[r2SCAN] As3 Rh4 Sr2 Zn1 [P-4m2]: ωp (E ∥ a) = 3.7 eV, plasma energy along the c axis = 3.5 eV
[r2SCAN] B2 C1 La1 Rh2 [I4/mmm]: Drude plasma energy = 4.5 eV, rms Fermi velocity √⟨v_F²⟩ = 0.56 ×10⁶ m/s, DOS at EF summed over both spin channels = 0.31 per eV per atom, λ = 0.30, transport electron-phonon coupling constant = 0.32, phonon energy ħω where cumulative λtr(ω) reaches λtr/2 = 18 meV
[PBEsol + SOC] Al1 Ir2 Zn1 [P4/mmm]: Drude plasma energy = 6.2 eV, rms Fermi velocity √⟨v_F²⟩ = 0.87 ×10⁶ m/s, electron–phonon coupling-weighted log-average phonon energy ħω_log = 15 meV, root-mean-square phonon energy ħω_2 weighted by electron–phonon coupling = 20 meV, electron-phonon coupling constant λ times mean square phonon energy = 58 meV², phonon energy at which the cumulative electron-phonon coupling λ(ω) reaches half its total = 14 meV
[r2SCAN] Pt3 Te2 [R32]: Drude plasma energy = 3.8 eV, rms Fermi velocity √⟨v_F²⟩ = 0.58 ×10⁶ m/s, electron–phonon coupling-weighted log-average phonon energy ħω_log = 11 meV, root-mean-square phonon energy ħω_2 weighted by electron–phonon coupling = 14 meV, electron-phonon coupling constant λ times mean square phonon energy = 48 meV², phonon energy at which the cumulative electron-phonon coupling λ(ω) reaches half its total = 11 meV
[r2SCAN] L12 PdCu3 [Pm-3m]: Drude plasma energy = 7.2 eV, rms Fermi velocity √⟨v_F²⟩ = 0.80 ×10⁶ m/s, DOS at EF summed over both spin channels = 0.39 per eV per atom, λ = 0.13, transport electron-phonon coupling constant = 0.13, phonon energy ħω where cumulative λtr(ω) reaches λtr/2 = 18 meV
[r2SCAN] Te4 Zr1 [P4/mcc]: Drude plasma energy = 1.7 eV, rms Fermi velocity √⟨v_F²⟩ = 0.41 ×10⁶ m/s, electron–phonon coupling-weighted log-average phonon energy ħω_log = 10 meV, root-mean-square phonon energy ħω_2 weighted by electron–phonon coupling = 13 meV, electron-phonon coupling constant λ times mean square phonon energy = 33 meV², phonon energy at which the cumulative electron-phonon coupling λ(ω) reaches half its total = 12 meV
[r2SCAN] Ba2 Cu1 Pt1 [R3m]: Drude plasma energy = 3.3 eV, rms Fermi velocity √⟨v_F²⟩ = 0.39 ×10⁶ m/s, electron–phonon coupling-weighted log-average phonon energy ħω_log = 7.8 meV, root-mean-square phonon energy ħω_2 weighted by electron–phonon coupling = 9.8 meV, electron-phonon coupling constant λ times mean square phonon energy = 33 meV², phonon energy at which the cumulative electron-phonon coupling λ(ω) reaches half its total = 7.9 meV
[PBEsol + SOC] Rh3 S2 Tl2 [R-3m]: ωp (E ∥ a) = 2.7 eV, plasma energy along the c axis = 3.1 eV
[r2SCAN] L21 YCu2In: Drude plasma energy = 5.0 eV, rms Fermi velocity √⟨v_F²⟩ = 0.70 ×10⁶ m/s, DOS at EF summed over both spin channels = 0.35 per eV per atom, λ = 0.36, transport electron-phonon coupling constant = 0.38, phonon energy ħω where cumulative λtr(ω) reaches λtr/2 = 10 meV
[r2SCAN] N3 Sc2 Ti1 [I4/mmm]: Drude plasma energy = 5.0 eV, rms Fermi velocity √⟨v_F²⟩ = 0.68 ×10⁶ m/s, electron–phonon coupling-weighted log-average phonon energy ħω_log = 35 meV, root-mean-square phonon energy ħω_2 weighted by electron–phonon coupling = 44 meV, electron-phonon coupling constant λ times mean square phonon energy = 840 meV², phonon energy at which the cumulative electron-phonon coupling λ(ω) reaches half its total = 37 meV
[r2SCAN] Ca2 Ir3 Zr1 [P63/mmc]: Drude plasma energy = 3.8 eV, rms Fermi velocity √⟨v_F²⟩ = 0.35 ×10⁶ m/s, electron–phonon coupling-weighted log-average phonon energy ħω_log = 7.8 meV, root-mean-square phonon energy ħω_2 weighted by electron–phonon coupling = 9.3 meV, electron-phonon coupling constant λ times mean square phonon energy = 170 meV², phonon energy at which the cumulative electron-phonon coupling λ(ω) reaches half its total = 6.9 meV
[r2SCAN] Ca1 In1 [Pm-3m]: Drude plasma energy = 6.4 eV, rms Fermi velocity √⟨v_F²⟩ = 1.02 ×10⁶ m/s, DOS at EF summed over both spin channels = 0.42 per eV per atom, λ = 0.56, transport electron-phonon coupling constant = 0.75, phonon energy ħω where cumulative λtr(ω) reaches λtr/2 = 5.0 meV